We ran r2SCAN+rVV10+SOC on ZnNS3 [C2/m] and found that its mean atomic volume is 17 Å³/atom.
We ran SCAN on Ta2V2CN3 [P3m1] and found that its mean atomic volume is 10 Å³/atom.